Al(N(CH3)2)2(CH3) adsorbed on Al-terminated D023-ZrAl3(110) by detailed balance with unit sticking on rev-vdW-DF2 (remark: this method missed its lab check on binding energies) => log10 of the desorption rate constant in s⁻¹ (200 °C) -8.7, log10 of the desorption rate constant in s⁻¹ (300 °C) -3.6, log10 of the desorption rate constant in s⁻¹ (400 °C) -0.1
indium zinc oxide (amorphous, 2 In per 1 Zn), O atom (bonded to 2 In and 1 Zn; to 4 In without the defect; 3.06 Å from the defect) at an O vacancy holding two H (charge 0; as two H on metals; the missing O was bonded to 4 In; nearest metals In at 1.7 Å, In at 2.4 Å, In at 2.4 Å, In at 2.8 Å and Zn at 3.7 Å) by HSE06 on r2SCAN geometries (remark: such values missed their lab check; a learned potential made the glass; includes a lasting rearrangement of the glass) => quadrupole coupling C_Q of ¹⁷O 3.65 MHz
β-Si₃N₄(0001) with F and NH coverages of 6.0 and 6.0 nm⁻², etch step (*N)2(*NH)SiF + FNO(g) → (*N)2SiF2 + *NH(NO) (FNO breaking the Si-N back bond (to *NH)), in-plane cell area of 1.50 nm² by HSE06-D3(BJ)//r2SCAN+rVV10 (remark: not checked against measurements) => adsorption energy before reaction (negative if bound) -0.25 eV, reaction energy (from the separated reactants to the product) 0.76 eV
the gas-phase protolysis Co(CH2CHCH2)(CO)3 + HN(CH3)2 → Co(N(CH3)2)(CO)3 + CH3CHCH2 by transition-state theory with Eckart tunneling on ωB97M-V//ωB97X-D3(BJ) (remark: this method missed its lab check on rates; needs a change of spin, so may be far slower) => log10 of the rate constant in cm³ molecule⁻¹ s⁻¹ (100 °C, triplet path, high-pressure limit) -29.9, log10 of the rate constant in cm³ molecule⁻¹ s⁻¹ (200 °C, triplet path, high-pressure limit) -26.4, log10 of the rate constant in cm³ molecule⁻¹ s⁻¹ (300 °C, triplet path, high-pressure limit) -24.1, log10 of the rate constant in cm³ molecule⁻¹ s⁻¹ (400 °C, triplet path, high-pressure limit) -22.3